First-principles data

hexagonal lanthanum(III) oxide, Ru-on-La substitution; r²SCAN; Bader charge on Ru for defect charge state q = +5 2.21 e; Bader charge on Ru for defect charge state q = +3 2.18 e; Bader charge on Ru for defect charge state q = +2 2.10 e; Bader charge on Ru for defect charge state q = 0 1.39 e; Bader charge on Ru for defect charge state q = -1 0.99 e; Bader charge on Ru for defect charge state q = -2 0.61 e